{"compound": "BaSrZrTiO6", "space_group": "Pmm2", "system": "-0.8% uniaxial strain along [001]", "method": "PBEsol", "lattice parameter along the a axis [angstrom]": 4.072, "b [angstrom]": 5.721, "cell parameter along the c axis [angstrom]": 5.674, "mass density [g cm⁻³]": 5.780, "average distance from each atom to its closest neighbor [angstrom]": 2.148, "minimum first-shell coordination distance d_min of O [angstrom]": 1.945}